Calculated properties

Within PET-OMat-S+D3(BJ) (machine-learned potential), trigonal Hf₂ZrSnSe₈ (hafnium zirconium tin selenide) (P3m1, trigonal) is found to have a shear modulus (Hill average) of 25.15 GPa, a Young's modulus (Hill average) of 62.01 GPa, an elastic constant C11 of 113.2 GPa, an elastic constant C12 of 28.31 GPa, an elastic constant C13 of 12.32 GPa and an elastic constant C33 of 49.40 GPa. Within PET-OMat-S (machine-learned potential), cubic TiPtCu₄ intermetallic (F-43m, cubic) is found to have a shear modulus (Hill average) of 61.59 GPa, a Young's modulus (Hill average) of 163.7 GPa, an elastic constant C11 of 246.0 GPa, an elastic constant C12 of 115.9 GPa, an elastic constant C44 of 59.40 GPa and a Poisson's ratio (Hill average) of 0.329. Within PET-OMAD-S (machine-learned potential), orthorhombic MgZrTa intermetallic (Cmme, orthorhombic) is found to have a shear modulus (Hill average) of 25.41 GPa, a Young's modulus (Hill average) of 68.67 GPa, a Poisson's ratio (Hill average) of 0.351, a longitudinal speed of sound in a polycrystal of 3.697 km/s, a transverse speed of sound in a polycrystal of 1.772 km/s and an elastic Debye temperature of 217.5 K. Within PBEsol, monoclinic CuHgGaTe₃ (copper mercury gallium telluride) (Cm, monoclinic) is found to have a shear modulus (Hill average) of 20.80 GPa, a Young's modulus (Hill average) of 54.87 GPa, a Poisson's ratio (Hill average) of 0.319, a longitudinal speed of sound in a polycrystal of 3.389 km/s, a transverse speed of sound in a polycrystal of 1.748 km/s and an elastic Debye temperature of 189.4 K. Within MACE-MPA-0 (machine-learned potential), cubic Ca₆HfSe₈ (calcium hafnium selenide) (Fm-3m, cubic) is found to have a shear modulus (Hill average) of 28.00 GPa, a Young's modulus (Hill average) of 68.76 GPa, an elastic constant C11 of 88.76 GPa, an elastic constant C12 of 18.74 GPa, an elastic constant C44 of 24.11 GPa and a highest zone-centre vibration of the computed cell of 247.8 cm⁻¹. tetragonal Pb₂La₄Ca₂ON (I4/mmm, tetragonal) was studied in PET-OMat-S (machine-learned potential), where its shear modulus (Hill average) equals 34.98 GPa, its Young's modulus (Hill average) equals 87.64 GPa, its elastic constant C11 equals 93.41 GPa, its elastic constant C12 equals 50.84 GPa, its elastic constant C13 equals 37.35 GPa and its elastic constant C33 equals 94.72 GPa. orthorhombic SnCdCu₂Se₂S₂ (Fmm2, orthorhombic) was studied in MACE-MPA-0 (machine-learned potential), where its shear modulus (Hill average) equals 18.90 GPa, its Young's modulus (Hill average) equals 50.86 GPa, its highest zone-centre vibration of the computed cell equals 290.5 cm⁻¹, its energy of mixing from Cu2CdSnSe4 and Cu2CdSnS4 in the I-42m structure equals 1.777 meV/atom, its Poisson's ratio (Hill average) equals 0.346 and its longitudinal speed of sound in a polycrystal equals 3.950 km/s. Within HISS, trigonal B₄N₂PAs (P3m1, trigonal) is found to have a shear modulus (Hill average) of 190.4 GPa, a Young's modulus (Hill average) of 448.3 GPa, an elastic constant C11 of 466.4 GPa, an elastic constant C12 of 118.7 GPa, an elastic constant C13 of 58.57 GPa and an elastic constant C33 of 695.4 GPa. Within MACE-MPA-0 (machine-learned potential), orthorhombic PtNiCo₂Ca₄N₄ (Fmmm, orthorhombic) is found to have a shear modulus (Hill average) of 49.85 GPa, a Young's modulus (Hill average) of 128.6 GPa, a highest zone-centre vibration of the computed cell of 876.0 cm⁻¹, an energy of mixing from Ca2CoNiN2 and Ca2CoPtN2 in the Pmmm structure of -8.775 meV/atom, a Poisson's ratio (Hill average) of 0.290 and a longitudinal speed of sound in a polycrystal of 5.656 km/s. Within PBEsol, SrAg2GeS4 (I222) is found to have a shear modulus (Hill average) of 18.00 GPa, a Young's modulus (Hill average) of 48.32 GPa, a Poisson's ratio (Hill average) of 0.342, a longitudinal speed of sound in a polycrystal of 3.947 km/s and a transverse speed of sound in a polycrystal of 1.933 km/s. CaPtSe6 (P-1) was studied in r²SCAN, where its shear modulus (Hill average) equals 9.07 GPa, its Young's modulus (Hill average) equals 22.75 GPa, its Poisson's ratio (Hill average) equals 0.255, its longitudinal speed of sound in a polycrystal equals 2.367 km/s and its transverse speed of sound in a polycrystal equals 1.358 km/s. W5AlN6 (P3m1) was studied in PET-OMat-S (machine-learned potential), where its shear modulus (Hill average) equals 84.48 GPa, its Young's modulus (Hill average) equals 230.0 GPa, its elastic constant C11 equals 371.5 GPa, its elastic constant C12 equals 220.5 GPa, its elastic constant C13 equals 188.3 GPa and its elastic constant C33 equals 586.4 GPa. Within SevenNet-0 (machine-learned potential), LaRu2AsP (I4mm) is found to have a shear modulus (Hill average) of 17.53 GPa, a Young's modulus (Hill average) of 49.83 GPa, an elastic constant C11 of 195.7 GPa, an elastic constant C12 of 110.1 GPa, an elastic constant C13 of 81.72 GPa and an elastic constant C33 of 100.8 GPa. CsSiS3 (P-1) was studied in PET-OMat-S+D3(BJ) (machine-learned potential), where its shear modulus (Hill average) equals 12.73 GPa, its Young's modulus (Hill average) equals 32.93 GPa, its Poisson's ratio (Hill average) equals 0.293, its longitudinal speed of sound in a polycrystal equals 3.745 km/s, its transverse speed of sound in a polycrystal equals 2.026 km/s and its elastic Debye temperature equals 222.9 K. Within MACE-MPA-0 (machine-learned potential), triclinic HfAu₂BaSe₃S (P1, triclinic) (remark: doubtful: it relaxed to a cell whose proportions differ from the given one's by over 8%) is found to have a shear modulus (Hill average) of 8.73 GPa, a Young's modulus (Hill average) of 23.06 GPa, a Poisson's ratio (Hill average) of 0.321, a longitudinal speed of sound in a polycrystal of 2.214 km/s, a transverse speed of sound in a polycrystal of 1.138 km/s and an elastic Debye temperature of 121.9 K. trigonal Ag₂CuAl₃ intermetallic (P3m1, trigonal) was studied in PET-MAD-S 1.6 (machine-learned potential), where its shear modulus (Hill average) equals 32.13 GPa, its Young's modulus (Hill average) equals 86.55 GPa, its elastic constant C11 equals 136.2 GPa, its elastic constant C12 equals 69.09 GPa, its elastic constant C13 equals 68.18 GPa and its elastic constant C33 equals 168.5 GPa. Within PET-MAD-S 1.6+D3(BJ) (machine-learned potential), cubic Fr₂TlScCl₆ (francium thallium scandium chloride) (Fm-3m, cubic) is found to have a shear modulus (Hill average) of 7.47 GPa, a Young's modulus (Hill average) of 20.15 GPa, an elastic constant C11 of 51.94 GPa, an elastic constant C12 of 7.45 GPa, an elastic constant C44 of 2.82 GPa and a Poisson's ratio (Hill average) of 0.349. orthorhombic Sr₂CuZn intermetallic (Amm2, orthorhombic) was studied in PET-MAD-S 1.6 (machine-learned potential), where its shear modulus (Hill average) equals 13.55 GPa, its Young's modulus (Hill average) equals 34.24 GPa, its Poisson's ratio (Hill average) equals 0.263, its longitudinal speed of sound in a polycrystal equals 3.180 km/s, its transverse speed of sound in a polycrystal equals 1.802 km/s and its elastic Debye temperature equals 191.5 K. Rb2Mg2PAs (P4mm) was studied in PET-OMAD-S (machine-learned potential), where its shear modulus (Hill average) equals 17.46 GPa, its Young's modulus (Hill average) equals 42.79 GPa, its elastic constant C11 equals 63.28 GPa, its elastic constant C12 equals 9.72 GPa, its elastic constant C13 equals 14.86 GPa and its elastic constant C33 equals 34.84 GPa. In4AlSb5 (Imm2) was studied in PET-MAD-S 1.6 (machine-learned potential), where its shear modulus (Hill average) equals 21.71 GPa, its Young's modulus (Hill average) equals 55.99 GPa, its Poisson's ratio (Hill average) equals 0.289, its Vickers hardness (empirical estimate) equals 3.279 GPa, its longitudinal speed of sound in a polycrystal equals 3.689 km/s and its transverse speed of sound in a polycrystal equals 2.009 km/s. Within PET-OMAD-S (machine-learned potential), Sc3AlAsS3 (Immm) is found to have a shear modulus (Hill average) of 41.77 GPa, a Young's modulus (Hill average) of 107.9 GPa, a highest zone-centre vibration of the computed cell of 324.1 cm⁻¹, an energy of mixing from Sc4AsS3 and Al4AsS3 in the I4/mmm structure of 60.03 meV/atom, a Poisson's ratio (Hill average) of 0.291 and a longitudinal speed of sound in a polycrystal of 6.043 km/s. Within PET-OMat-S (machine-learned potential), TiBiS2 (P-6m2) is found to have a shear modulus (Hill average) of 27.71 GPa, a Young's modulus (Hill average) of 73.39 GPa, an elastic constant C11 of 106.9 GPa, an elastic constant C12 of 44.01 GPa, an elastic constant C13 of 36.58 GPa and an elastic constant C33 of 193.9 GPa. Within PET-MAD-S 1.6 (machine-learned potential), TiCu2Al3 (Pm) is found to have a shear modulus (Hill average) of 48.86 GPa, a Young's modulus (Hill average) of 127.4 GPa, a Poisson's ratio (Hill average) of 0.303, a longitudinal speed of sound in a polycrystal of 5.896 km/s, a transverse speed of sound in a polycrystal of 3.133 km/s and an elastic Debye temperature of 430.1 K. orthorhombic TiNbRu₃Ag intermetallic (Amm2, orthorhombic) was studied in MACE-MPA-0 (machine-learned potential), where its shear modulus (Hill average) equals 84.37 GPa, its Young's modulus (Hill average) equals 223.2 GPa, its Poisson's ratio (Hill average) equals 0.323, its longitudinal speed of sound in a polycrystal equals 5.694 km/s, its transverse speed of sound in a polycrystal equals 2.912 km/s and its elastic Debye temperature equals 390.8 K. monoclinic Hg₃Cd₂SSeTe₃ (Cm, monoclinic) was studied in Stillinger-Weber (force field), where its shear modulus (Hill average) equals 19.64 GPa, its Young's modulus (Hill average) equals 51.84 GPa, its highest zone-centre vibration of the computed cell equals 334.1 cm⁻¹, its energy of mixing from Cd5SSeTe3 and Hg5SSeTe3 in the Cm structure equals -6.567 meV/atom, its Poisson's ratio (Hill average) equals 0.320 and its longitudinal speed of sound in a polycrystal equals 3.218 km/s. KYRuH6 (F-43m) was studied in MACE-MPA-0 (machine-learned potential), where its shear modulus (Hill average) equals 31.98 GPa, its Young's modulus (Hill average) equals 81.72 GPa, its elastic constant C11 equals 109.8 GPa, its elastic constant C12 equals 36.93 GPa, its elastic constant C44 equals 29.31 GPa and its Poisson's ratio (Hill average) equals 0.278. Al3NP2 (P63mc) was studied in PET-MAD-S 1.6 (machine-learned potential), where its shear modulus (Hill average) equals 54.79 GPa, its Young's modulus (Hill average) equals 138.5 GPa, its elastic constant C11 equals 158.3 GPa, its elastic constant C12 equals 56.51 GPa, its elastic constant C13 equals 59.11 GPa and its elastic constant C33 equals 226.7 GPa. In5GaAs2Sb4 (C2) was studied in PET-OMAD-S (machine-learned potential), where its shear modulus (Hill average) equals 21.35 GPa, its Young's modulus (Hill average) equals 55.32 GPa, its Poisson's ratio (Hill average) equals 0.296, its Vickers hardness (empirical estimate) equals 3.224 GPa, its longitudinal speed of sound in a polycrystal equals 3.605 km/s and its transverse speed of sound in a polycrystal equals 1.941 km/s. Within PBEsol, trigonal Al₂Ga₄AsSb₅ (P3m1, trigonal) is found to have a shear modulus (Hill average) of 30.46 GPa, a Young's modulus (Hill average) of 76.95 GPa, an elastic constant C11 of 98.84 GPa, an elastic constant C12 of 34.23 GPa, an elastic constant C13 of 28.30 GPa and an elastic constant C33 of 107.5 GPa. Within MACE-MPA-0+D3(BJ) (machine-learned potential), monoclinic MgGa₄O₇ (magnesium gallium oxide) (C2/c, monoclinic) is found to have a shear modulus (Hill average) of 44.11 GPa, a Young's modulus (Hill average) of 116.8 GPa, a Poisson's ratio (Hill average) of 0.324, a longitudinal speed of sound in a polycrystal of 6.063 km/s, a transverse speed of sound in a polycrystal of 3.094 km/s and an elastic Debye temperature of 445.1 K. Within PET-OMat-S+D3(BJ) (machine-learned potential), monoclinic Ga₂In₂Te₃Se₃ (Cm, monoclinic) is found to have a shear modulus (Hill average) of 13.10 GPa, a Young's modulus (Hill average) of 34.47 GPa, a highest zone-centre vibration of the computed cell of 244.4 cm⁻¹, an energy of mixing from InGaSe3 and InGaTe3 in the Cmc21 structure of 19.94 meV/atom and a Poisson's ratio (Hill average) of 0.315. Within PBEsol, monoclinic Ag₂NaInI₄ (silver sodium indium iodide) (P2/m, monoclinic) is found to have a shear modulus (Hill average) of 8.10 GPa, a Young's modulus (Hill average) of 22.16 GPa, a Poisson's ratio (Hill average) of 0.369, a longitudinal speed of sound in a polycrystal of 2.606 km/s and a transverse speed of sound in a polycrystal of 1.189 km/s.